| Crystal | Space group | Case | Functional | Remark | Result |
|---|---|---|---|---|---|
| hexagonal KMo$_{3}$S$_{6}$ | P$\bar{6}$2m, no. 189 | - | r2SCAN+rVV10 | - | calculated density 3.93 g/cm^3; signed distance to the hull of all other phases (positive above) 49 meV atom⁻¹; E$_{coh}$ per atom 4.74 eV atom⁻¹; DOS at the Fermi level 0.71 per eV per atom |
| monoclinic SnO$_{2}$ | C2/m, no. 12 | temperature: 300 | r²SCAN | - | lattice thermal conductivity along the most conductive direction at room temperature (BTE, r2SCAN) 48.07 W m-1 K-1; lattice thermal conductivity along the least conductive direction at room temperature (r2SCAN) 15.38 W m-1 K-1; κ$_{L}$,max/κ$_{L}$,min (r2SCAN, 300 K) 3.1; average LTC at room temperature excluding isotope scattering, from r2SCAN Boltzmann transport calculations 29.11 W m-1 K-1; mean relative phonon linewidth at room temperature (r2SCAN) 0.8 %; off-diagonal fraction κ$_{OD}$/κ$_{L}$ at room temperature (BTE, r2SCAN) 1 % |
| SrLaCrS4 | I4mm | - | r2SCAN+rVV10 | - | calculated density 4.35 g/cm^3; signed distance to the hull of all other phases (positive above) 89 meV atom⁻¹; E$_{coh}$ per atom 5.11 eV atom⁻¹ |
| rhombohedral BiMgI$_{2}$ | R$\bar{3}$m, no. 166 | - | rev-vdW-DF2 | - | ΔH$_{f}$ -0.77 eV atom⁻¹ |
| tetragonal CsHgCl$_{3}$ | I4/mmm, no. 139 | - | HSE | - | computed lowest direct bandgap 1.43 eV |
| orthorhombic MgBeF$_{4}$ | Cmcm, no. 63 | - | r²SCAN | - | high-frequency relative permittivity 1.92 |
| grumiplucite (Bi$_{2}$HgS$_{4}$) | - | - | r2SCAN+D4 | - | net magnetic moment μ 0.00 μ_B/atom |
| cubic LiYPdSn | F$\bar{4}$3m, no. 216 | - | r2SCAN with spin-orbit coupling | - | valence-band-edge spin splitting calculated with r²SCAN 10 meV; spin splitting at the bottom of the conduction band with the r2SCAN meta-GGA 2 meV; valley splitting energy at the top of the valence band with the r2SCAN meta-GGA 10 meV |
| cubic ordered SrBr$_{0.5}$Cl$_{1.5}$ | Pn$\bar{3}$m, no. 224 | - | r2SCAN+rVV10 | - | ΔH$_{f}$ -2.78 eV atom⁻¹ |
| 2H-LiNbS2 | P63/mmc | - | r²SCAN | - | computed lowest direct bandgap 1.67 eV |
| orthorhombic TiMoB$_{4}$ | Immm, no. 71 | - | GGA-PBEsol | - | cell volume per atom 8.4 Å³ per atom |
| cubic LiNiAl$_{2}$ | Fm$\bar{3}$m, no. 225 | - | GGA-PBEsol | - | electron-phonon resistivity at room temperature along the direction of highest conductivity 4.93 micro-ohm cm; maximum-to-minimum directional resistivity ratio 1.00; Ziman resistivity ρ$_{e}$-ph at T = 77 K 0.44 micro-ohm cm; temperature coefficient of the phonon-limited resistivity at room temperature 0.41 % per K; electron mean free time in the Drude model at room temperature 21.2 fs; Drude plasma frequency ω$_{p}$ from PBEsol 6.84 eV |
| rhombohedral Cu$_{2}$NiGaO$_{6}$ | R3, no. 146 | - | r2SCAN+U | the magnetic order is undecided | net magnetic moment μ 0.10 μ_B/atom |
| hexagonal TiBi | P6$_{3}$/mmc, no. 194 | - | r²SCAN | - | net magnetic moment μ 0.00 μ_B/atom |
| monoclinic ordered TlI$_{1.5}$Br$_{0.5}$ | C2/m, no. 12 | - | r²SCAN | - | ε$_{∞}$ (r2SCAN) 6.58 |
| orthorhombic Li$_{2}$SiS$_{3}$ | Cmc2$_{1}$, no. 36 | - | r²SCAN | - | electron DOS mass 1.63 m₀; lightest principal electron mass 0.51 m₀; heaviest principal electron mass 0.86 m₀; vertical energy gap from the conduction band edge to the next band up 0.50 eV; DOS effective mass m$_{d}$* for holes 2.71 m₀; smallest principal effective mass of holes 0.86 m₀ |